First-principles data

r2SCAN meta-GGA run on TiSi2 (Fddd), C54 structure, axes b < a < c, in tension along [110], other stresses relaxed finished: transverse strain perpendicular to the loading direction and to [001] at 1% tensile strain = -0.1 %, transverse strain perpendicular to the loading direction and to [001] at 2.5% tensile strain = -0.3 %, transverse strain perpendicular to the loading direction and to [001] at 5% tensile strain = -0.5 %, transverse strain perpendicular to the loading direction and to [001] at 7.5% tensile strain = -0.7 %, transverse strain perpendicular to the loading direction and to [001] at 10% tensile strain = -0.8 %, transverse strain perpendicular to the loading direction and to [001] at 12.5% tensile strain = -0.9 %